According to r2SCAN meta-GGA, Mn at the Σ17 (410)[001] symmetric tilt grain boundary in fcc Cu (with 1.26 solute atoms per square nanometre) (remark: this method missed its lab check) has a ΔE_seg of the lowest-energy segregation site vs. the most stable bulk Cu site (negative = favourable) of -0.58 eV.